At the r2SCAN + a Boltzmann size-effect model level, Ca1 Zn5 (P6/mmm, #191) ((10-10) single crystal, transport along [0001], fully diffuse surface scattering (p = 0)) (remark: not checked against measurements; its bulk resistivity comes from a calculation that missed its lab check) shows a ρ(295 K) of a square wire, w = h = 5 nm of 21.1 micro-ohm cm, a ρ(295 K) of a square wire, w = h = 10 nm of 15.3 micro-ohm cm and a ρ(295 K) of a square wire, w = h = 20 nm of 12.2 micro-ohm cm.

At the RPBE//rev-vdW-DF2 level, the decomposition of chemisorbed or physisorbed AlH(CH3)2Br to surface-bound AlH(CH3)2 and Br on Al/Sc-terminated Al3Sc(111) (remark: no saddle, as the path falls straight to the products) shows a proposed-path barrier height above the adsorbed initial state of 0.12 eV.

At the rev-vdW-DF2 level, the reaction HI* → H* + I* on Sc/Si-terminated ScSi(010) (axes c < a < b) (remark: this method missed its lab check; the saddle is mainly another motion than the bond's breaking) shows a reaction barrier measured from the adsorbed reactant of 0.11 eV and a TS energy vs. gas-phase reactant of -0.59 eV.

According to transition-state theory with Eckart tunneling on PW6B95-D3(BJ)//ωB97X-D3(BJ), the gas-phase insertion SiH(N(CH3)2)3 + SiH2 → CH3N(CH3)Si(N(CH3)2)(SiH3)N(CH3)CH3 (remark: the same calculation in ωB97M-V missed its lab check on rates; in ωB97M-V at 300 °C it's limited by collisions, so only an upper bound; overstated, as the saddle lies below the reactants; may be far slower at low pressure) has a log₁₀[k∞(100 °C)/(cm³ molec⁻¹ s⁻¹)] of -9.4, a log₁₀[k∞(200 °C)/(cm³ molec⁻¹ s⁻¹)] of -9.3, a log₁₀[k∞(300 °C)/(cm³ molec⁻¹ s⁻¹)] of -9.3 and a log₁₀[k∞(400 °C)/(cm³ molec⁻¹ s⁻¹)] of -9.2.

At the r2SCAN + Boltzmann transport with a constant mean free path level, CaZn2Si2 (I4/mmm) (r2SCAN structure) (remark: this method missed its lab check; a component's sign depends on the scattering that is assumed; the bands' parts of the mean Hall coefficient nearly cancel, so unequal scattering could change even its sign) shows a low-field ordinary Hall constant at 295 K for a field applied along the a direction (positive if hole-like) of 4.80 ×10⁻¹⁰ m³/C, a 295 K low-field ordinary Hall coefficient (B along c, electrons negative, holes positive) of -2.32 ×10⁻¹⁰ m³/C and an ordinary ⟨RH⟩ (295 K, B → 0, orientation average) of 2.43 ×10⁻¹⁰ m³/C.

At the optB88-vdW//rev-vdW-DF2 level, the reaction Rh(cod)(Cp)* → Rh(cyclo[CH2CH2CHCHCH2CHCHCH])(Cp)* + H* on Rh(111) precovered with 10.2 H per nm² (1.57 nm² cell, cod: 1,5-cyclooctadiene) (remark: the same calculation in rev-vdW-DF2 missed its lab check on clean surfaces' barriers; any barrier to entering the layer is left out) shows a TS energy vs. gas-phase reactant of -0.63 eV.

At the B2GP-PLYP-D3(BJ)//ωB97X-D3(BJ) level, gaseous CuF(dmap) (name: (1-dimethylamino-2-propoxo)fluorocopper) (remark: not checked against measurements; the double hybrid and the other functionals disagree) shows a vertical electron affinity of 1.79 eV and an anion vertical electron detachment energy (VEDE) of 3.20 eV.

At the r2SCAN+rVV10//rev-vdW-DF2 level, the reaction CH3C(O)2CHC(CH3)O* + O* → CH3C(O)2CHC(CH2)O* + OH* on the Mo(111) surface (remark: the same calculation in rev-vdW-DF2 missed its lab check) shows a barrier height from the separately adsorbed reactants of 0.59 eV.

At the r2SCAN+rVV10 level, the noncentrosymmetric orthorhombic Pca2₁ polymorph of Hf0.5Zr0.5O2 ((001) film, +1% epitaxial strain, one Hf16Zr16O64 SQS supercell) shows an effective coordination number around Hf of 6.7, an average length of bonds to Hf of 2.140 Å, an effective coordination number around Zr of 6.7, an average length of bonds to Zr of 2.152 Å, an effective coordination number around O of 3.4 and an average length of bonds to O of 2.145 Å.

At the r2SCAN level, interstitial H in amorphous Ga-Zn oxide (Ga:Zn = 5:1) (174-atom sample no. 1, Fermi level at the conduction band minimum, against ½H2) (remark: a learned potential made the glass; not checked against measurements; includes a lasting rearrangement of the glass) shows a minimum E_form over sites (q = -1, hydroxyl next to 2 trapped electrons) of 0.50 eV.

According to RPBE//rev-vdW-DF2, N(CH3)3 adsorbed on the Ru(0001) surface (remark: the same calculation in rev-vdW-DF2 missed its lab check) has an adsorbate binding energy (negative = attractive) of -0.08 eV and a formation energy relative to CH4(g), NH3(g) and H2(g) of 3.09 eV.

According to PBEsol ΔSCF on r2SCAN+rVV10 geometries, an N atom (in C2H8NSi; bonded to 2 C and Si, and to Zn of the surface) of reacted SiH3(NMe2) (split into C2H8NSi (on O and Zn) and H (on Ga)) on clean amorphous InGaZnO4 surface (adsorbed at a surface density of 0.86 × 10¹⁴ per cm²) (remark: its lab check passed, but had no case like this; one small patch, and a learned potential made the glass; other products may be lower) has a N 1s core-electron binding energy (CEBE) from the adsorbate-free substrate's vacuum level on a scale anchored to one measured line of 405.59 eV.

At the PBEsol ΔSCF on r2SCAN+rVV10 geometries level, a surface Hf atom (bonded to 6 O, and to F of the adsorbate; 1.7 Å below the adsorbate-free surface's top heavy atom; Hf-O 1.96 to 2.56 Å, Hf-adsorbate F 2.33 Å) beside reacted NF3 (split into FN (on O) and 2 × F (on Hf)) on hydroxylated monoclinic HfO2(-111) surface (2.3 terminal OH/nm², 2.3 bridging OH/nm²) (adsorbed at a surface density of 0.76 × 10¹⁴ per cm²) (remark: its lab check passed, but had no case like this; its calibration, in a metal, may not carry over; other products may be lower; less sure for a transition metal in a compound) shows a Hf 4f7/2 core-electron binding energy (CEBE) from the adsorbate-free substrate's vacuum level on a scale anchored to one measured line of 21.48 eV.

According to rev-vdW-DF2, Ni(CH3CH(CH3)NCHCHNC(CH3)CH3)(iPr-dad) adsorbed on Al/Ni-terminated NiAl(110) (iPr-dad: 1,4-diisopropyl-1,4-diazabutadiene) (remark: this method missed its lab check) has a formation energy taking Ni(s), CH4(g), NH3(g) and H2(g) as the reference states of 13.81 eV.

At the ωB97M-V//ωB97X-D3(BJ) level, the gas-phase ion-pair formation e⁻ + RuBr2(CO) → RuBr2⁻ + CO⁺ + e⁻ (remark: not checked against measurements) shows an Eth (thermochemical, 0 K) of 12.53 eV.

According to r2SCAN, interstitial O near the Si4O5N2/Si(001) interface (5.0 Å into the amorphous Si4O5N2 from interface 2, bonded to 1 N + 1 Si at charge 0, bonded to 2 Si at charge -2) (remark: one site in one model; not converged with the cell's size; its depth differs with its charge; the same calculation in HSE06 missed its lab check) has a Hubbard U of the defect level, U_eff, with q = -1 as the middle charge state of 0.06 eV.